Calculated properties

| formula | space group | case | theory | remark | biaxial strain sensitivity of the activation energy for migration, (001) plane, tension positive [meV/%] | strain sensitivity of the diffusion (migration) barrier, ∂E<sub>m</sub>/∂ε, uniaxial stress along [100], tension positive [meV/%] |
|---|---|---|---|---|---|---|
| InGaZnO<sub>4</sub> | P2/m, #10 | Cr hopping between interstitial positions, with its cations ordered, path: the lowest for long-range travel along one line, charge +3 | HSE06 hybrid DFT | depends on the cell's size; a rival form or path lies close; the supercell may bias an open shell's anisotropy; not checked against measurements | -191 | -117 |